First-principles data

1. gamma-tellurium dioxide [P2₁2₁2₁, #19], absolute temperature 600 K: r2SCAN cubic forces at classical thermal displacements percent of harmonic 21, four phonon percent of heat carrying phonons scattering 19, tunnelling percent of conductivity 26
2. rhombohedral aluminum arsenite (AlAsO₃) [R-3, #148], absolute temperature 300 K: r2SCAN+rVV10 cubic forces at classical thermal displacements percent of harmonic 13, four phonon percent of heat carrying phonons scattering 2, tunnelling percent of conductivity 1
3. marcasite iron ditelluride [Pnnm, #58], absolute temperature 300 K: r2SCAN cubic forces at classical thermal displacements percent of harmonic 12, four phonon percent of heat carrying phonons scattering 3, tunnelling percent of conductivity 0.00
4. monoclinic Br₆Pb₂Pd [P2₁/c, #14], absolute temperature 300 K: r2SCAN+rVV10 cubic forces at classical thermal displacements percent of harmonic 23, four phonon percent of heat carrying phonons scattering 15, tunnelling percent of conductivity 36
5. Ga5As3Se3 [Pmm2], at 600 K: r2SCAN+rVV10 cubic forces at classical thermal displacements percent of harmonic 24, four phonon percent of heat carrying phonons scattering 23, tunnelling percent of conductivity 3
6. Ba3In2(PO4)4 [P21/c], at 300 K: r2SCAN cubic forces at classical thermal displacements percent of harmonic 13, four phonon percent of heat carrying phonons scattering 14, tunnelling percent of conductivity 26
7. TmCoO3 [Pnma], at 600 K: r2SCAN+U cubic forces at classical thermal displacements percent of harmonic 19, four phonon percent of heat carrying phonons scattering 11, tunnelling percent of conductivity 10
8. Al2SnO4F2 [Pnma], at 600 K: r2SCAN cubic forces at classical thermal displacements percent of harmonic 19, four phonon percent of heat carrying phonons scattering 6, tunnelling percent of conductivity 19